[HSE06] Ca₂O₇Ta₂ [C2/m, no. 12], (110) face, O termination above O and Ca, from the bulk band edges: electron affinity (EA) = 2.0 eV
[r2SCAN] alpha-Si₂W, Co in dilute solid solution (remark: it replaces W; with a chemical potential of -0.94 eV for the replaced atom): solution energy E_sol (elemental solute reference) = 0.76 eV
[HSE06] BRbSe₃ [P2₁/c, no. 14], I replacing Se, atomic position 4e: 0.04, 0.69, 0.86 (remark: further charges may be stable): E(-/+) - E_VBM = 1.20 eV, E_CBM - E(-/+) = 1.31 eV
[r2SCAN] C54 Si₂Ti, diffusion of interstitial H: migration barrier along [1 1 0] = 0.39 eV, activation barrier for 3D migration (upper bound) = 0.47 eV